[PBEsol] trigonal Co₂RhMo (P3m1): total magnetic moment per atom = 0.65 μB/atom
[PBEsol] monoclinic Cr₂VZr₄N₇ (C2/m), in the Nb₄VCr₂N₇ lattice: total magnetic moment per atom = 0.30 μB/atom
[LDA] monoclinic VHfCr₄C₄ (C2/m): total magnetic moment per atom = 0.00 μB/atom
[LDA] CrMnSe2 (P-3m1), at 2.5 GPa (remark: not the ground state; doubtful: it relaxed to a cell whose proportions differ from the given one's by over 8%): total magnetic moment per atom = 0.60 μB/atom